Calculated properties

formula  symmetry  case  theory  remark  result
rearranged form of bare monoclinic ZrO2(001), after replacing 5.6 O per nm² by S  -  reaction O(surface) + H2S(g) → S(surface) + H2O(g), 1.07 nm² cell  rev-vdW-DF2//r2SCAN+rVV10  not checked against measurements; a rebuilt layer, which a real surface needn't reach  mean differential reaction energy over the range from zero to this coverage -0.02 eV; mean reaction energy between 2.8 nm⁻² and this coverage 0.15 eV
conversion of HfBr2* and H* to HfBr* and HBr* on the Si-terminated (210) facet of HfSi (unit cell with b < c < a)  -  -  harmonic transition-state theory on optB88-vdW//rev-vdW-DF2  the same calculation in rev-vdW-DF2 missed its lab check on barriers; the saddle is mainly another motion than the bond's breaking  log10 of the forward reaction rate per site in s⁻¹ at unit coverages and 200 °C -14.7; log10 of the forward reaction rate per site in s⁻¹ at unit coverages and 300 °C -9.6; log10 of the forward reaction rate per site in s⁻¹ at unit coverages and 400 °C -6.1; log10 of the reverse rate constant in s⁻¹ at 300 °C, per site at unit coverages 11.8
alpha-quartz GeO2  P3121  N on O's site next to P on Ge's site, charge 0, atom: Ge with 1 N at 1.76 Å and 3 O at 1.77 to 1.78 Å, 1.8 Å from the defect  r2SCAN  -  ground-state q_Bader(Ge) 2.44 e; defect-induced change in the Bader charge on germanium -0.08 e
dissociation of adsorbed CH3C(O)CHC(CH2)O into adsorbed CH3CCHC(CH2)O and O on Ni/Si-terminated NiSi(010) (b < a < c setting)  -  -  optB88-vdW//rev-vdW-DF2  the same calculation in rev-vdW-DF2 missed its lab check  ETS − EIS, with the adsorbed reactant as initial state 1.25 eV
antiparallel (AP) bilayer MgBr2 at 50% of the sliding displacement from AbC/AcB to AbC/BaC  -  stacking listed bottom to top, anions in uppercase  HSE06-D3(BJ) on r2SCAN+rVV10 geometries  not checked against measurements; sensitive to the layer spacing, which this method didn't relax  total energy relative to the AbC AcB stacking 13.61 meV per unit cell
Be-doped BP (F-43m, 6.25% of B sites substituted, 2.7×10²¹ cm⁻³)  -  non-SOC calculation, ordered array of neutral impurities, host at its undoped r2SCAN lattice constants  r2SCAN  not checked against measurements  EV(doped) − EV(undoped) with the host cores aligned 0.267 eV; unfolded weight at the valence band edge Ev 93 %; Be share of the VB edge 4.6 %; CBM shift upon doping, with host-core alignment 0.177 eV; Bloch spectral weight of the CB edge 97 %; beryllium character of the conduction band edge 1.7 %
Co  Fm-3m  F-O pair (F off-centre on a vacant Co site and interstitial O), 108-site supercell, 2.43 Å apart, sharing no host neighbours, F beside 4 Co, O beside 5 Co  PBEsol on rescaled r2SCAN geometries  not checked against measurements; may include binding to the vacancy beside F; the interaction reaches far, so further shells and periodic images may matter  E_bind (> 0 attractive, < 0 repulsive) 1.159 eV
reaction Hf(N(CH3)2)Cp(NH)* → Hf(N(CH3)2)(Cp)* + NH* on Hf/N-terminated HfN(100)  -  -  harmonic transition-state theory on RPBE//rev-vdW-DF2  -  lg(k_fwd/s⁻¹) at 200 °C -9.4; lg(k_fwd/s⁻¹) at 300 °C -5.5; lg(k_fwd/s⁻¹) at 400 °C -2.7; log10 of the reverse rate constant in s⁻¹ at 300 °C, per site at unit coverages 6.6
H interstitial near the interface of pseudomorphic Al0.5Ga0.5N with GaN(0001)  -  2.6 Å into the Al0.5Ga0.5N from interface 2, the N face, (000-1), of GaN against Al0.5Ga0.5N, bonded to 1 Ga + 1 N at charge +1, bonded to 1 Al + 2 Ga at charge -1  HISS  one site in one model; the same calculation in HSE06 missed its lab check  defect transition level (+1/-1) above EV of GaN 3.14 eV
hexagonal tantalum nitride  P-62m  vacancy-assisted Rh migration, replacing tantalum, with a tantalum-site vacancy as its partner  PBEsol on r2SCAN geometries  not checked against measurements; activation energies built on it missed their lab check  energy barrier for migration parallel to [001] 3.58 eV; upper bound on the migration barrier within the (001) plane 4.47 eV; upper bound on the migration barrier for three-dimensional diffusion 4.61 eV; highest saddle-point energy for solute jumps, relative to the most stable solute–vacancy pair 0.89 eV
fluorinated rutile SnO2(110), with 9.3 F per nm²  -  top Sn atom (originally bonded to 5 O and 1 F) carrying 1 C2H5 (the surface has 1 F fewer), 1.29 nm² cell  r2SCAN+rVV10  a state may be metastable; sensitive to the slab's thickness  Bader partial charge on the tin atom 2.26 e; combined Bader charge of the ligands -0.11 e; outward displacement of the Sn atom 0.14 Å; shortest Sn–surface bond length 2.14 Å; CN of Sn to the surface (remaining bonds, excluding ligands) 5
a-InGaZnO (In:Ga:Zn = 2:1:3)  -  Zn atom (neighbours O at 1.90, 1.91, 2.04, 2.19 and 2.43 Å; nearest metal Zn at 2.58 Å; 2.49 Å from the defect) at interstitial H (charge +1; as a hydroxyl; nearest metals Zn at 2.4 Å, Zn at 2.5 Å, In at 2.5 Å, Ga at 2.7 Å and In at 2.7 Å)  LAK ΔSCF on r2SCAN geometries  not checked against measurements; a learned potential made the glass; includes a lasting rearrangement of the glass; without the cell's charged background, about 0.2 eV higher per unit of positive charge  Zn 2p chemical shift in binding energy, referenced to the average of all Zn sites in the defect-free film -0.01 eV
gas-phase oxidative addition Ir(MeC(NMe)2)(CO)2 + CH3CH2I → Ir(MeC(NMe)2)(C2H5)I(CO)2  -  Me-amd: N,N'-dimethylacetamidinate  ωB97X-D3(BJ)  -  Hirshfeld charge of Ir in the first reactant 0.06 e; length of the reacting C–I bond in the second reactant 2.13 Å; Mayer bond order (MBO) of the reactive C–I bond in the second reactant 1.03; Hirshfeld partial charge on C at the reaction site of the second reactant -0.08 e
interstitially incorporated Mn in amorphous HfSiO4  -  charge state q = +2, lowest-energy site per supercell, averaged over supercells  r2SCAN  this method missed its lab check; a learned potential made the glass  minimum interatomic distance to Mn 2.07 Å
α-cristobalite SiO2(101) with a single-silanol density of 4.9 nm⁻²  -  band of the O-H stretch of OH bonded to Hf and Si (one mode per cell) at the reacting site before the step Hf-O-H* + GaMe3 → Hf-O-GaMe2* + CH4 (earlier: HfCl4 binds at O-H and loses Cl as HCl, then H2O replaces the grafted group's Cl with OH, releasing HCl (three times)), supercell cross-section 1.6 nm²  r2SCAN+rVV10  such values missed their lab check in r2SCAN+rVV10  harmonic frequency 3693 cm^-1; anharmonic frequency (Morse estimate) 3501 cm^-1; harmonic band position after H → D exchange 2688 cm^-1
monoclinic gallium oxide  -  Ga vacancy defect, Ga site surrounded by 4 O atoms averaging 1.84 Å away, m_tot(q = 0) = 1 μB, m_tot(q = -1) = 2 μB, q = 0 not in its ground-state configuration  DD-r2SCAN  one charge is never the lowest (negative U); may be a broken-symmetry spin state; the carrier's state changes on the way, so the curve is extrapolated; from an extrapolated curve; such barriers missed their lab check, and real ones can be far lower  classical electron-capture energy barrier from the crossing of the configuration-coordinate curves, initial charge 0 0.61 eV
hydroxylated (001) surface of anatase TiO2 with 4.7 terminal OH groups per nm²  -  C atom (in C7H11NTi; bonded to H, 2 C and Ti; one of 5 alike) of the adsorbed product of the step O-H* + O-Ti(C5H5)(NMe2)2* → (O)2Ti(C5H5)(NMe2)* + HNMe2 (earlier: TiCp(NMe2)3 binds at O-H and loses NMe2 as HNMe2), adsorbate coverage of 0.78 per nm²  r2SCAN ΔSCF on r2SCAN+rVV10 geometries  not checked against measurements; the real surface's full reconstruction is left out; the product may have lower forms  core-level C 1s binding-energy shift (relative to C bonded to H, 2 C and Ti in gaseous TiCp(NMe2)3) 0.03 eV; initial-state part of the C 1s shift (relative to C bonded to H, 2 C and Ti in gaseous TiCp(NMe2)3) 0.94 eV; final-state (screening) part of the C 1s shift (relative to C bonded to H, 2 C and Ti in gaseous TiCp(NMe2)3) -0.91 eV
aqueous oxidation of the Ge-Ge bond of Ge(OGeH3)(GeH3)2-GeH3 (a cluster model of germanium under its native oxide) by H2O2  -  microsolvated by 3 additional H2O, etchant at 1 M, multistep oxidative route, not the lowest identified  LC-ωPBE-D3(BJ)/SMD//B3LYP-D4  this method missed its lab check; ωB97M-V's barriers for Ge and SiGe are far above those from measured etch rates  maximum Gibbs energy rise from the reactants or any minimum to a later transition state at 25 °C 173.2 kJ/mol
ZrO2 in the antipolar Pbca phase with Sr substituting on 3.12% of cation sites and O-site vacancies on 1.56% (compensating) plus 3.12% (uncompensated) of O sites  -  stress-free, Zr31SrO61 SQS supercell, one configuration  r2SCAN  not checked against measurements  calculated E_gap (counting any defect levels) 1.28 eV
heterostructure of SiO2 on 4H-SiC with (1-100) substrate orientation  -  Si atom (bonded to 4 O at 1.58 to 1.84 Å; 3.2 Å from the defect's centre; 5.9 Å into the amorphous SiO2 from the other interface) at an O vacancy (charge +2; 4.6 Å into the amorphous SiO2 from the interface) in a stack  PBEsol ΔSCF on HSE06 geometries  atoms' shifts narrowly missed their lab check; one small model of the interface; atoms move off their sites; a final state kept from drawing electrons into an empty level; the frozen core made Si's shifts 12% too large in test molecules; includes this model's interface dipole  core-hole screening component of the silicon 2p XPS shift from the mean peak position inside the 4H-SiC without the defect 1.48 eV
reaction NiCp(NO)* → Ni(Cp)* + NO* on Al/Ni-terminated NiAl(110) precovered with 3.0 (Cp) per nm²  -  cell cross-section 1.64 nm^2  rev-vdW-DF2  -  dTS(Ni-N), breaking bond 2.79 Å; magnitude of the TS imaginary frequency with the slab atoms held fixed 82 cm^-1; net QTAIM charge on the adsorbate in the transition state -2.16 e; zero-point vibrational energy correction to the forward reaction barrier -0.04 eV
clean C54-TiSi2(001)  -  surface Ti atom (bonded to 8 Si, and to C of the adsorbate; 0.1 Å below the adsorbate-free surface's top heavy atom; one of 2 alike) beside reacted CF2 (split into CF (on Si and Ti) and F (on Ti)), adsorbate coverage of 0.64 per nm²  PBEsol ΔSCF on r2SCAN+rVV10 geometries  its lab check passed, but had no case like this; the thin slab distorts; the surface is metastable, as it has a lower form; other products may be lower  XPS chemical shift of Ti 2p3/2 from the substrate component 0.40 eV
aqueous cleavage of the Si-H bond of SiH(NH2)2-H (a cluster model of hydrogen-rich nitride or polysilazane) by F⁻  -  microsolvated by 3 extra waters, 1 mol/L etchant, associative route  ωB97M-V/C-PCM//B3LYP-D4  this method missed its lab check  reactant-complex free energy at 25 °C, referenced to the free reactants 39.7 kJ/mol; ΔG‡(TS1) relative to separated reactants (Si–O formation + 2 H transfers, 25 °C) 82.9 kJ/mol; Gibbs free energy of the first intermediate (adduct) relative to the separated reactants at 25 °C 10.1 kJ/mol; ΔG_TS2 relative to the free reactants (Si-F bond forming, T = 25 °C) 64.3 kJ/mol; relative free energy at 25 °C of the adduct formed as the second intermediate, with the sum of the isolated reactants set to zero 33.9 kJ/mol; ΔG‡ for Si-H bond cleavage via TS3 measured from the separated reactants at 25 °C 79.4 kJ/mol
zinc oxide  -  Mn incorporated on the Zn sublattice, charge 0, spin 5/2, about C3v symmetry, nucleus: Zn with 4 O at 1.97 to 1.98 Å, 3.23 Å from the atom with the most spin, mean of 9 alike  PBEsol on HSE06 geometries  -  zinc-67 nuclear quadrupole coupling constant (NQCC) 1.86 MHz; Voronoi spin population of the atom 0.008 electrons